According to HSE06+D3, COS [R3m] (under biaxial strain of +2% in the (10-10) plane, other dimensions fixed) (remark: doubtful) has a hole effective mass (harmonic mean over directions) of 4.261 m_0. At the r2SCAN+D3(BJ) level, In4TeSeS2 [P1] shows a hole effective mass (harmonic mean over directions) of 0.317 m_0 and a relative energy taking the Cm atomic ordering with 50% unlike-species pairs as zero of -2.198 meV per atom. At the rSCAN level, TaNiGa [F-43m] shows a hole effective mass (harmonic mean over directions) of 0.214 m_0. According to r²SCAN, SrAg2GeS4 [Pmn21] (+3% biaxial strain in the (100) plane, other dimensions held) has a hole effective mass (harmonic mean over directions) of 0.913 m_0, a strain energy per atom of 9.481 meV per atom and an average of the two in-plane principal stresses (tension taken as positive) of 2.096 GPa. At the PBEsol level, Rb4MoS4 [P-43m] ([110]–[001] shear strain: +1.2%) (remark: doubtful: the gap is so narrow that the bands may be inverted) shows a hole effective mass (harmonic mean over directions) of 1.977 m_0. At the r²SCAN level, CdZn5Se4Te2 [P31m] (+1.6% biaxial strain in the (0001) plane, other dimensions held) shows a hole effective mass (harmonic mean over directions) of 0.292 m_0, a strain energy per atom of 5.003 meV per atom and an average of the two in-plane principal stresses (tension taken as positive) of 2.059 GPa. According to r2SCAN+D3(BJ), C4H4I2ZnN2 [C2/c] has a hole effective mass (harmonic mean over directions) of 0.709 m_0, a Voigt–Reuss–Hill shear modulus of 9.24 GPa, a Hill-averaged Young's modulus of 23.53 GPa and a VRH Poisson's ratio of 0.274. According to r²SCAN, TiRuAl2 [F-43m] (+2.25% biaxial strain in the (111) plane) has a hole effective mass (harmonic mean over directions) of 0.605 m_0, a strain energy per atom of 15.81 meV per atom and an average of the two in-plane principal stresses (tension taken as positive) of 7.812 GPa.